Computed values

An In atom (bonded to 5 O at 2.07 to 2.31 Å) in a-InGaZnO<sub>4</sub> (cooling rate 270 K/ps) (quenched, defect-free, sample ID 8) was studied in r2SCAN meta-GGA (remark: such values missed their lab check, which had only other elements; a learned potential made the glass), where its quadrupole coupling C_Q of ¹¹⁵In equals 190 MHz and its field-gradient asymmetry η equals 0.48. The etch step (*O)3Si(OH) + HCl(g) → (*O)2SiCl(OH) + *OH (HCl breaking the Si-O back bond) on amorphous SiO<sub>2</sub> bearing 2.1 trimethylsiloxy groups and 2.1 OH groups per nm² (four-coordinate Si site, Si-O = 1.61/1.61/1.62/1.65 Å in the initial state, 1.65 Å bond dissociates, 1.45 nm² periodic cell) was studied in rev-vdW-DF2//r2SCAN+rVV10 (remark: r2SCAN+rVV10 missed its lab check on barriers; one patch of a glass that a learned potential made; one site of one small amorphous model; the reference surface relaxed to a lower form), where its activation barrier (from the adsorbed state) equals 1.92 eV, its transition-state energy (relative to the separated reactants) equals 1.62 eV, its reverse barrier equals 0.25 eV and its overall barrier (largest rise from any state to a later one) equals 1.92 eV.